Calculated properties

ZnKP (11-20) surface (space group P-6m2), film thickness 8.1 Å / DFT-PBEsol / electron affinity: 2.36 eV
Ge6AsNO8F6 (space group R3) / r2SCAN+rVV10 / formation energy: -1.47 eV/atom
Pt3Ge2 (space group Cmcm), As substituting for Ge (7-fold site), 1 in 12 / DFT-PBEsol / density of states within about 0.4 eV of the Fermi level: 0.391 states/eV per atom
Bi2ScSbTe6 (space group Pm) / PET-OMAD-S+D3(BJ) (machine-learned potential) / formation energy: -0.43 eV/atom
Pd2LaMg2 (100) surface (space group I4/mmm), film thickness 6.2 Å / optB88-vdW (remark: doubtful) / density of states within about 0.2 eV of the Fermi level: 0.367 states/eV per atom
SnZrHfSe6 (space group R3), two-dimensional (2D) nanosheet, 1-layer slab / rVV10 / cleavage energy: 0.37 J/m2
Ti2PS2 (space group R-3m), two-dimensional (2D) nanosheet, 1-layer slab / HSE06+D3(BJ) / density of states within about 0.2 eV of the Fermi level: 0.379 states/eV per atom
antifluorite K2Po (111) surface, film thickness 14.3 Å / DFT-PBEsol / ionization energy: 3.55 eV
Y2CrMnO6 (space group P21/c), (010) surface, 5.6 Å film / DFT-r2SCAN (remark: not the ground state) / ionization energy: 4.61 eV
HgCs2F6 (110) surface (space group Fm-3m), film thickness 6.4 Å / r2SCAN+SOC (remark: doubtful: it includes the strain energy of another functional's geometry) / surface energy: 0.14 J/m2
CoRh7 (space group Fm-3m), Ni replacing Co (NiCo), 1 out of 4 / vdW-DF (remark: not the ground state) / density of states within about 0.4 eV of the Fermi level: 1.425 states/eV per atom / spin polarisation near the Fermi level: -0.02 % / net spin moment of the cell: 11.52 μB / largest spin moment on one atom: 1.875 μB
Ir2Ru3Cu3 (space group P-3m1) / DFT (LDA) / theoretical band gap: 0.00 eV
Ni3CoFe3 (11-20) surface (space group R3m), film thickness 4.9 Å / DFT-PBEsol / net magnetic moment: 1.73 μB/atom
ZnNaP (space group P63/mmc), neutral Na vacancy (VNa), 24-atom supercell, referenced to the pure elements / DFT-PBEsol (remark: doubtful) / formation energy: 1.89 eV
Mg2Cd4Se5Te (space group P1), P substituting for Se (site 5 of 5), 1 in 20 / MACE-MPA-0 (machine-learned potential) / substitution energy: 1.36 eV
GaInS3 (space group P61), Hf replacing In (HfIn), 1 out of 6 / DFT-r2SCAN / lattice constant a: 6.787 Å / lattice constant c: 18.09 Å / mean distance from the doped site to its 5 nearest neighbours: 2.516 Å / change in volume per atom: 0.846 %